DFT results

At the r²SCAN on r²SCAN+rVV10 geometries level, a surface Hf atom (bonded to 6 O, and to F of the adsorbate; 1.9 Å below the adsorbate-free surface's top heavy atom) beside intact adsorbed CF4 on hydroxylated monoclinic HfO2(-111), with 2.3 terminal OH and 2.3 bridging OH per nm² (coverage 0.76 per nm²) shows a ground-state Bader charge of Hf of 2.64 e and a Hf Bader charge (core-hole state, incl. hole charge) of 2.78 e.